Formula; Method; Result
Im3̄m Ta(100)/Pnma BeAl₂O₄(100); r2SCAN+rVV10; "minimum distance across the interface d_min 2.11 Å; interfacial dipole energy 1.33 eV"
Fm3̄m ErSb(100)/P4₂/mnm SnO₂(100); r2SCAN+rVV10; "minimum distance across the interface d_min 2.15 Å; interfacial dipole energy -1.73 eV"
Amm2 BaTiO₃(100)/I4̄2d ZnSiAs₂(100), lattice match 3; r2SCAN+rVV10; minimum distance across the interface d_min 3.36 Å
Im-3m Ta(110) on I23 Bi12SiO20(110), fit 2; r2SCAN+rVV10; "minimum distance across the interface d_min 1.99 Å; interfacial dipole energy 0.362 eV"
P4/mmm NbRu(110) on P63/mmc WSe2(0001); r2SCAN+rVV10; "minimum distance across the interface d_min 2.60 Å; interfacial dipole energy 0.0778 eV"
P4/nmm NaMgAs(001)/I4̄2d SiO₂(001); r2SCAN+rVV10; minimum distance across the interface d_min 2.13 Å
P4₂/mnm IrO₂(100)/Fd3̄m MgSc₂S₄(110); r2SCAN+rVV10; "minimum distance across the interface d_min 1.94 Å; interfacial dipole energy -0.0391 eV"
F4̄3m NiMnSb(100)/I4/mmm SnF₄(001); r2SCAN+rVV10; "minimum distance across the interface d_min 1.94 Å; interfacial dipole energy -3.11 eV"